First-principles data

* Cs2SrSn2Se4 in C2/m, (010) surface, 8.5 Å film: HSE06 (remark: doubtful: the cells may differ in a second way, such as a distortion that only some of them made, so their differences needn't come from the stated change) surface energy 0.23 J/m²
* monoclinic Ba₂MgO₃ (001) surface in C2/c, 12.5-Å-thick slab: MACE-MPA-0 (machine-learned potential) surface energy 0.68 J/m²
* Eu in P63/mmc, (10-11) surface, 11.6 Å film: HSE06 (remark: doubtful: it includes the strain energy of another functional's geometry) surface energy 0.41 J/m²
* tetragonal Cd₄SnSe₅ (100) surface in I4/mmm, 6.0-Å-thick slab: PET-MAD-S 1.6 (machine-learned potential) surface energy 0.63 J/m²
* half-Heusler ScNiBi in F-43m, (110) surface, 8.7 Å film: PBEsol surface energy 1.35 J/m²
* cubic Ta₃Al₂C (001) surface in P4₁32, 3.5-Å-thick slab: WC (remark: doubtful: it includes the strain energy of another functional's geometry) surface energy 3.03 J/m²
* cubic LiScPdGe (110) surface in F4̄3m, 4.4-Å-thick slab: r2SCAN surface energy 1.19 J/m²
* tetragonal Sr₃YZn₄ (110) surface in P4/mmm, 13.2-Å-thick slab: HSE06 (remark: doubtful: it includes the strain energy of another functional's geometry) surface energy 0.65 J/m²
* hexagonal Ba₄Rh₂AuZn (112̄0) surface in P6̄m2, 4.5-Å-thick slab: HSE06 (remark: doubtful: it includes the strain energy of another functional's geometry) surface energy 0.41 J/m²
* monoclinic YAu₈Al₂ (110) surface in C2/m, 4.0-Å-thick slab: PBEsol surface energy 1.10 J/m²
* TaIrRh in P63/mmc, (10-10) surface, 3.8 Å film: PBEsol surface energy 2.56 J/m²
* monoclinic Sr₃PdCu (010) surface in P2₁/m, 8.3-Å-thick slab: PBEsol surface energy 0.69 J/m²
* tetragonal TaNb₂Mo₅ (100) surface in I4/mmm, 6.7-Å-thick slab: rMS-RPBEl (remark: doubtful: it includes the strain energy of another functional's geometry) surface energy 2.94 J/m²
* rhombohedral La₂FeCoO₆ (112̄0) surface in R3̄, 10.9-Å-thick slab: r2SCAN+rVV10 (remark: doubtful: it includes the strain energy of another functional's geometry) surface energy 1.51 J/m²
* monoclinic AuInTe₂ (100) surface in P2₁, 6.8-Å-thick slab: PBEsol surface energy 0.09 J/m²
* tetragonal CaZnGa₃ (100) surface in I4mm, 4.1-Å-thick slab: r2SCAN surface energy 0.91 J/m²
* YbPdBi in F-43m, (110) surface, 11.7 Å film: BLYP (remark: doubtful: it includes the strain energy of another functional's geometry) surface energy 0.43 J/m²
* orthorhombic MoCr (010) surface in Cmmm, 6.4-Å-thick slab: PBEsol+SOC (remark: doubtful) surface energy 3.11 J/m²
* tetragonal CoAu₂Zn₅ (100) surface in I4/mmm, 5.9-Å-thick slab: PBEsol surface energy 1.30 J/m²
* tetragonal Co₃PdNi₂ (110) surface in P4/mmm, 5.3-Å-thick slab: HISS (remark: doubtful: it includes the strain energy of another functional's geometry) surface energy 1.03 J/m²
* monoclinic Pt₂AuZn₆ (010) surface in C2/m, 5.7-Å-thick slab: PBEsol surface energy 1.44 J/m²
* Sr2Pd2In3 in C2/m, (001) surface, 20.9 Å film: PBEsol surface energy 0.95 J/m²
* MnIr3Al2 in P-3m1, (10-10) surface, 14.7 Å film: LDA (remark: doubtful: it includes the strain energy of another functional's geometry) surface energy 2.72 J/m²
* SrVO3 in P21/m, (010) surface, 7.9 Å film: PBEsol+U (remark: doubtful: it includes the strain energy of another functional's geometry) surface energy 0.71 J/m²
* orthorhombic BaSrSi (100) surface in Pnma, 12.6-Å-thick slab: SG4 (remark: doubtful: it includes the strain energy of another functional's geometry) surface energy 0.58 J/m²
* tetragonal Mg₅PdCu₄ (110) surface in P4/mmm, 4.4-Å-thick slab: r2SCAN surface energy 1.03 J/m²
* V2Ni3 in Cmcm, (001) surface, 8.2 Å film: MEAM (force field) surface energy 2.04 J/m²
* cubic cesium hexabromotungstate(IV) in Fm3̄m, (111) surface, 6.1-Å-thick slab: BEEF-vdW (remark: doubtful: it includes the strain energy of another functional's geometry) surface energy 0.13 J/m²
* Ag4Al in I4/m, (110) surface, 9.0 Å film: HSE06 (remark: doubtful: it includes the strain energy of another functional's geometry) surface energy 1.03 J/m²
* tetragonal Nb₂Au (100) surface in P4/nmm, 8.4-Å-thick slab: MACE-MPA-0 (machine-learned potential) surface energy 1.89 J/m²
* rhombohedral Fe₂CoNi₂ (101̄1) surface in R3̄m, 4.3-Å-thick slab: EAM (force field) surface energy 1.93 J/m²
* orthorhombic VCr (110) surface in Imma, 5.8-Å-thick slab: PET-OMat-S (machine-learned potential) surface energy 3.13 J/m²